Simulation summary

When polar orthorhombic (Pca21) HfO2 with Gd on 6.25% of the cation sites and compensating vacancies on 1.56% of the O sites ((001) layer strained biaxially by -3%, random alloy modelled by a single Hf30Gd2O63 SQS, no domain walls, long axis as 1 and polarization direction as 3, fluorite taken as the nonpolar reference) is calculated with r2SCAN+rVV10 (remark: not checked against measurements; functionals disagree widely), the piezoelectric modulus e33 is -0.71 C/m².
When wurtzite GaN alloyed with In at 33.3% of the cation sites (zero stress, one Ga32In16N48 special quasirandom structure (SQS), single-domain) is calculated with PBEsol (remark: not checked against measurements), the piezoelectric modulus e33 is 0.92 C/m², the piezoelectric modulus e31 is -0.49 C/m², the piezoelectric modulus e15 is -0.34 C/m² and the effective thin-film piezoelectric coefficient e31,f is -0.77 C/m².
When wurtzite AlN alloyed with Sc at 16.7% of the cation sites ((0001) growth plane, 0% biaxial strain, one quasi-random Al40Sc8N48 simulation cell, free of domain walls) is calculated with r2SCAN (remark: not checked against measurements), the piezoelectric modulus e33 is 1.93 C/m², the piezoelectric modulus e31 is -0.66 C/m², the piezoelectric modulus e15 is -0.27 C/m² and the effective thin-film piezoelectric coefficient e31,f is -1.49 C/m².
When polar orthorhombic (Pca21) ZrO2 with Lu on 6.25% of the cation sites and compensating vacancies on 1.56% of the O sites (stress-free, one quasi-random Zr30Lu2O63 cell, single domain, axis 1 the long one and 3 along the polarization as counted from fluorite) is calculated with HSE06 (remark: not checked against measurements), the piezoelectric modulus e33 is -1.16 C/m², the piezoelectric modulus e31 is -1.58 C/m², the piezoelectric modulus e32 is -1.59 C/m², the piezoelectric modulus e15 is -0.24 C/m² and the piezoelectric modulus e24 is 0.63 C/m².
We ran r2SCAN on AlN (wurtzite), Mg content 8.33% and Si content 8.33% of cation sites ((0001) growth plane, -2% biaxial strain, one quasi-random Al40Mg4Si4N48 simulation cell, free of domain walls) (remark: not checked against measurements) and found that its piezoelectric modulus e33 is 1.09 C/m², its piezoelectric modulus e31 is -0.69 C/m², its piezoelectric modulus e15 is -0.45 C/m² and its effective thin-film piezoelectric coefficient e31,f is -0.97 C/m².
We ran r2SCAN+rVV10 on wurtzite ZnO ((0001) film at 0% biaxial strain, single domain) (remark: not checked against measurements) and found that its piezoelectric modulus e33 is 1.33 C/m², its piezoelectric modulus e31 is -0.67 C/m², its piezoelectric modulus e15 is -0.53 C/m² and its effective thin-film piezoelectric coefficient e31,f is -1.38 C/m².
We ran r2SCAN on AlN (wurtzite), Mg content 16.7% and Hf content 16.7% of cation sites (zero stress, one Al32Mg8Hf8N48 special quasirandom structure (SQS), single-domain) (remark: not checked against measurements) and found that its piezoelectric modulus e33 is 2.27 C/m², its piezoelectric modulus e31 is -0.65 C/m², its piezoelectric modulus e15 is -0.27 C/m² and its effective thin-film piezoelectric coefficient e31,f is -1.81 C/m².
We ran PBEsol on polar orthorhombic (Pca21) HfO2 with La on 6.25% of the cation sites and compensating vacancies on 1.56% of the O sites ((111) layer strained biaxially by 0%, random alloy modelled by a single Hf30La2O63 SQS, no domain walls, long axis as 1 and polarization direction as 3, fluorite taken as the nonpolar reference) (remark: not checked against measurements) and found that its piezoelectric modulus e33 is -1.35 C/m², its piezoelectric modulus e31 is -1.56 C/m², its piezoelectric modulus e32 is -1.44 C/m², its piezoelectric modulus e15 is -0.28 C/m² and its piezoelectric modulus e24 is 0.62 C/m².
We ran PBEsol on Mo-substituted orthorhombic Pca2_1 HfO2 (Mo on 12.5% of cation sites) compensated by vacancies on 6.25% of cation sites (mechanically free, single Hf26Mo4O64 SQS, monodomain, long axis as 1, polarization as 3, sign of P taken from the fluorite reference) (remark: not checked against measurements; functionals disagree widely) and found that its piezoelectric modulus e33 is -1.87 C/m².
We ran PBEsol on wurtzite Al0.67Sc0.33N alloyed with La at 16.7% of the cation sites ((0001) growth plane, 0% biaxial strain, one quasi-random Al24Sc16La8N48 simulation cell, free of domain walls) (remark: not checked against measurements) and found that its piezoelectric modulus e33 is 2.26 C/m², its piezoelectric modulus e31 is -0.72 C/m², its piezoelectric modulus e15 is -0.51 C/m² and its effective thin-film piezoelectric coefficient e31,f is -2.15 C/m².
We ran LDA on wurtzite GaN with silicon substituted on 18.8% of cation sites and a compensating cation-vacancy concentration of 6.25% of cation sites (zero stress, one Ga36Si9N48 special quasirandom structure (SQS), single-domain) (remark: not checked against measurements) and found that its piezoelectric modulus e33 is 0.86 C/m², its piezoelectric modulus e31 is -0.46 C/m², its piezoelectric modulus e15 is -0.32 C/m² and its effective thin-film piezoelectric coefficient e31,f is -0.67 C/m².
When GaN (wurtzite), Ca content 8.33% and Ti content 8.33% of cation sites (zero stress, one Ga40Ca4Ti4N48 special quasirandom structure (SQS), single-domain) is calculated with r2SCAN (remark: not checked against measurements), the piezoelectric modulus e33 is 1.09 C/m², the piezoelectric modulus e31 is -0.31 C/m², the piezoelectric modulus e15 is -0.27 C/m² and the effective thin-film piezoelectric coefficient e31,f is -0.68 C/m².
We ran r2SCAN on wurtzite Al0.83Sc0.17N alloyed with La at 16.7% of the cation sites (zero stress, one Al32Sc8La8N48 special quasirandom structure (SQS), single-domain) (remark: not checked against measurements) and found that its piezoelectric modulus e33 is 1.82 C/m², its piezoelectric modulus e31 is -0.56 C/m², its piezoelectric modulus e15 is -0.53 C/m² and its effective thin-film piezoelectric coefficient e31,f is -1.41 C/m².
We ran LDA on wurtzite GaN with Gd on 8.33% of the cation sites (stress-free, one quasi-random Ga44Gd4N48 cell, single domain) (remark: not checked against measurements) and found that its piezoelectric modulus e33 is 1.09 C/m², its piezoelectric modulus e31 is -0.52 C/m², its piezoelectric modulus e15 is -0.33 C/m² and its effective thin-film piezoelectric coefficient e31,f is -0.89 C/m².
We ran LDA on wurtzite GaN alloyed with Nd at 16.7% of the cation sites (zero stress, one Ga40Nd8N48 special quasirandom structure (SQS), single-domain) (remark: not checked against measurements) and found that its piezoelectric modulus e33 is 1.13 C/m², its piezoelectric modulus e31 is -0.59 C/m², its piezoelectric modulus e15 is -0.42 C/m² and its effective thin-film piezoelectric coefficient e31,f is -1.02 C/m².
When polar orthorhombic (space group No. 29) HfO2 co-substituted with Y (6.25% of cation sites) and Gd (6.25% of cation sites) plus compensating O-site vacancies (3.12% of O sites) (mechanically free, single Hf28Y2Gd2O62 SQS, monodomain, long axis as 1, polarization as 3, sign of P taken from the fluorite reference) is calculated with PBEsol (remark: not checked against measurements), the piezoelectric modulus e33 is -0.76 C/m², the piezoelectric modulus e31 is -0.31 C/m², the piezoelectric modulus e32 is -1.05 C/m², the piezoelectric modulus e15 is 0.16 C/m² and the piezoelectric modulus e24 is 0.67 C/m².
When wurtzite AlN with Sc on 45.8% of the cation sites (stress-free, one quasi-random Al26Sc22N48 cell, single domain) is calculated with HSE06 (remark: functionals disagree widely), the piezoelectric modulus e33 is 3.30 C/m².
When polar orthorhombic (space group No. 29) ZrO2 co-substituted with Al (3.12% of cation sites) and Y (3.12% of cation sites) plus compensating O-site vacancies (1.56% of O sites) (mechanically free, single Zr30AlYO63 SQS, monodomain, long axis as 1, polarization as 3, sign of P taken from the fluorite reference) is calculated with r2SCAN (remark: not checked against measurements), the piezoelectric modulus e33 is -1.46 C/m², the piezoelectric modulus e31 is -1.91 C/m², the piezoelectric modulus e32 is -1.74 C/m², the piezoelectric modulus e15 is -0.26 C/m² and the piezoelectric modulus e24 is 0.80 C/m².
We ran PBEsol on polar orthorhombic (Pca21) Hf0.5Zr0.5O2 with Ce on 6.25% of the cation sites ((001) layer strained biaxially by -1%, random alloy modelled by a single Hf15Zr15Ce2O64 SQS, no domain walls, long axis as 1 and polarization direction as 3, fluorite taken as the nonpolar reference) (remark: not checked against measurements) and found that its piezoelectric modulus e33 is -1.21 C/m², its piezoelectric modulus e31 is -1.08 C/m², its piezoelectric modulus e32 is -1.56 C/m², its piezoelectric modulus e15 is -0.08 C/m² and its piezoelectric modulus e24 is 0.80 C/m².
We ran PBEsol on polar orthorhombic (Pca21) Hf0.5Zr0.5O2 with Dy on 18.8% of the cation sites and compensating vacancies on 4.69% of the O sites (mechanically free, single Hf13Zr13Dy6O61 SQS, monodomain, long axis as 1, polarization as 3, sign of P taken from the fluorite reference) (remark: not checked against measurements; the polar phase is strongly distorted; a more distorted form of the stress-free polar phase is lower; functionals disagree widely) and found that its piezoelectric modulus e33 is -0.31 C/m².
When the polar o-phase of ZrO2 (Pca2_1) with Sn substituting 3.12% of the cations and 3.12% of the O sites left vacant without charge compensation (mechanically free, single Zr31SnO62 SQS, monodomain, long axis as 1, polarization as 3, sign of P taken from the fluorite reference) is calculated with r2SCAN (remark: not checked against measurements), the piezoelectric modulus e33 is -1.68 C/m², the piezoelectric modulus e31 is -2.12 C/m², the piezoelectric modulus e32 is -2.21 C/m², the piezoelectric modulus e15 is -0.44 C/m² and the piezoelectric modulus e24 is 0.73 C/m².
We ran LDA on Pca2₁ ZrO2 with Sc on 6.25% and Nb on 6.25% of the cation sites (mechanically free, single Zr28Sc2Nb2O64 SQS, monodomain, long axis as 1, polarization as 3, sign of P taken from the fluorite reference) (remark: not checked against measurements) and found that its piezoelectric modulus e33 is -1.75 C/m², its piezoelectric modulus e31 is -1.36 C/m², its piezoelectric modulus e32 is -1.74 C/m², its piezoelectric modulus e15 is -0.22 C/m² and its piezoelectric modulus e24 is 0.79 C/m².
We ran PBEsol on polar orthorhombic (Pca21) Hf0.5Zr0.5O2 with Ge on 6.25% of the cation sites ((001) layer strained biaxially by +1%, random alloy modelled by a single Hf15Zr15Ge2O64 SQS, no domain walls, long axis as 1 and polarization direction as 3, fluorite taken as the nonpolar reference) (remark: not checked against measurements) and found that its piezoelectric modulus e33 is -1.95 C/m², its piezoelectric modulus e31 is -2.84 C/m², its piezoelectric modulus e32 is -1.85 C/m², its piezoelectric modulus e15 is -0.57 C/m² and its piezoelectric modulus e24 is 0.74 C/m².
We ran r2SCAN on wurtzite AlN with silicon substituted on 18.8% of cation sites and a compensating cation-vacancy concentration of 6.25% of cation sites (zero stress, one Al36Si9N48 special quasirandom structure (SQS), single-domain) (remark: not checked against measurements) and found that its piezoelectric modulus e33 is 1.46 C/m², its piezoelectric modulus e31 is -0.57 C/m², its piezoelectric modulus e15 is -0.28 C/m² and its effective thin-film piezoelectric coefficient e31,f is -0.98 C/m².
When polar orthorhombic (Pca21) Hf0.5Zr0.5O2 with Gd on 3.12% of the cation sites and F on 1.56% of the anion sites (stress-free, one quasi-random Zr16Hf15GdO63F cell, single domain, axis 1 the long one and 3 along the polarization as counted from fluorite) is calculated with HSE06 (remark: not checked against measurements), the piezoelectric modulus e33 is -1.34 C/m², the piezoelectric modulus e31 is -1.92 C/m², the piezoelectric modulus e32 is -1.58 C/m², the piezoelectric modulus e15 is -0.32 C/m² and the piezoelectric modulus e24 is 0.58 C/m².
We ran LDA on anion-doped polar o-Hf0.5Zr0.5O2 with 9.38% of the anion sites occupied by N and 4.69% of the O sites vacant as charge compensation (mechanically free, single Hf16Zr16O55N6 SQS, monodomain, long axis as 1, polarization as 3, sign of P taken from the fluorite reference) (remark: not checked against measurements; the polar phase is strongly distorted; a more distorted form of the stress-free polar phase is lower) and found that its piezoelectric modulus e33 is -0.69 C/m², its piezoelectric modulus e31 is 0.59 C/m², its piezoelectric modulus e32 is -0.83 C/m², its piezoelectric modulus e15 is 0.17 C/m² and its piezoelectric modulus e24 is 0.75 C/m².
When wurtzite GaN alloyed with La at 16.7% of the cation sites ((0001) growth plane, -3% biaxial strain, one quasi-random Ga40La8N48 simulation cell, free of domain walls) is calculated with LDA (remark: not checked against measurements), the piezoelectric modulus e33 is 0.59 C/m², the piezoelectric modulus e31 is -0.78 C/m², the piezoelectric modulus e15 is -0.69 C/m² and the effective thin-film piezoelectric coefficient e31,f is -1.01 C/m².
We ran PBEsol on AlN (wurtzite), Ca content 16.7% and Ge content 16.7% of cation sites (zero stress, one Al32Ca8Ge8N48 special quasirandom structure (SQS), single-domain) (remark: not checked against measurements) and found that its piezoelectric modulus e33 is 1.24 C/m², its piezoelectric modulus e31 is -0.57 C/m², its piezoelectric modulus e15 is -0.38 C/m² and its effective thin-film piezoelectric coefficient e31,f is -1.03 C/m².
We ran LDA on polar orthorhombic (Pca21) Hf0.5Zr0.5O2 with Sc on 6.25% of the cation sites and compensating vacancies on 1.56% of the O sites ((111) film at +3% biaxial strain, one quasi-random Hf15Zr15Sc2O63 cell, single domain, axis 1 the long one and 3 along the polarization as counted from fluorite) (remark: not checked against measurements) and found that its piezoelectric modulus e33 is -1.51 C/m², its piezoelectric modulus e31 is -2.16 C/m², its piezoelectric modulus e32 is -2.00 C/m², its piezoelectric modulus e15 is -0.24 C/m² and its piezoelectric modulus e24 is 0.98 C/m².
We ran HSE06 on AlN (wurtzite), Zn content 8.33% and Sn content 8.33% of cation sites (zero stress, one Al40Zn4Sn4N48 special quasirandom structure (SQS), single-domain) (remark: not checked against measurements) and found that its piezoelectric modulus e33 is 1.56 C/m², its piezoelectric modulus e31 is -0.62 C/m², its piezoelectric modulus e15 is -0.36 C/m² and its effective thin-film piezoelectric coefficient e31,f is -1.10 C/m².
We ran HSE06 on GaN (wurtzite), Ca content 12.5% and Si content 12.5% of cation sites (zero stress, one Ga36Ca6Si6N48 special quasirandom structure (SQS), single-domain) (remark: not checked against measurements) and found that its piezoelectric modulus e33 is 0.82 C/m², its piezoelectric modulus e31 is -0.34 C/m², its piezoelectric modulus e15 is -0.30 C/m² and its effective thin-film piezoelectric coefficient e31,f is -0.60 C/m².
We ran r2SCAN on polar orthorhombic (Pca21) ZrO2 with Ba on 3.12% of the cation sites and compensating vacancies on 1.56% of the O sites ((111) layer strained biaxially by -2%, random alloy modelled by a single Zr31BaO63 SQS, no domain walls, long axis as 1 and polarization direction as 3, fluorite taken as the nonpolar reference) (remark: not checked against measurements) and found that its piezoelectric modulus e33 is -2.01 C/m², its piezoelectric modulus e31 is -1.49 C/m², its piezoelectric modulus e32 is -2.30 C/m², its piezoelectric modulus e15 is -0.21 C/m² and its piezoelectric modulus e24 is 0.70 C/m².